RhSi [Pnma, orthorhombic], Rh-rich by 0.2 at.% by RPBE + dilute-defect thermodynamics (remark: the same calculation in r2SCAN missed its lab check on diffusion in compounds; a lower path may exist) => effective activation energy at 300 °C of diffusion by the Rh vacancy, formation plus migration (along a) 5.84 eV, effective activation energy at 300 °C of diffusion by the Rh antisite-vacancy pair, formation plus migration (along a) 1.40 eV, effective activation energy at 300 °C of diffusion by the Si antisite-vacancy pair, formation plus migration (along a) 11.24 eV, effective activation energy at 300 °C of diffusion by the divacancy, formation plus migration (along a) 4.51 eV, effective activation energy at 300 °C of diffusion by the Rh interstitial, formation plus migration (along a) 3.32 eV, effective activation energy at 300 °C of diffusion by the Si interstitial, formation plus migration (along a) 5.56 eV